Simulation summary

r2SCAN+rVV10 on rescaled r2SCAN geometries run on hexagonal Zr (zirconium) (P63/mmc, no. 194), fluorine interstitial, p(HF) = p(H2) = 1 bar, assuming no compound formation (remark: not checked against measurements; beyond the dilute limit, so only a formal value) finished: log₁₀ solubility of F (F/host atomic ratio) at 100 °C = 16.9, log₁₀ solubility of F (F/host atomic ratio) at 400 °C = 7.4, log₁₀ solubility of F (F/host atomic ratio) at 800 °C = 3.1
RPBE on rescaled r2SCAN geometries run on WC (P-6m2), interstitial F, under 1 bar each of HF and H2, if no compound forms (remark: not checked against measurements) finished: log₁₀ solubility of F (F/host atomic ratio) at 100 °C = -83.0, log₁₀ solubility of F (F/host atomic ratio) at 400 °C = -48.5, log₁₀ solubility of F (F/host atomic ratio) at 800 °C = -32.5
PBEsol on rescaled r2SCAN geometries run on VC (Fm-3m), interstitial F, F takes a site of C and pushes that atom out, under 1 bar of F2, if no compound forms (remark: not checked against measurements; run without spin, though r2SCAN would give the crystal moments) finished: log₁₀ solubility of F (F/host atomic ratio) at 100 °C = -6.4, log₁₀ solubility of F (F/host atomic ratio) at 400 °C = -5.1, log₁₀ solubility of F (F/host atomic ratio) at 800 °C = -4.5
PBEsol on rescaled r2SCAN geometries run on hexagonal Ti2AlN (P63/mmc, no. 194), fluorine interstitial, in equilibrium with F2 at 1 bar, compound phases excluded (remark: not checked against measurements; beyond the dilute limit, so only a formal value) finished: log₁₀ solubility of F (F/host atomic ratio) at 100 °C = 27.8, log₁₀ solubility of F (F/host atomic ratio) at 400 °C = 13.4, log₁₀ solubility of F (F/host atomic ratio) at 800 °C = 6.8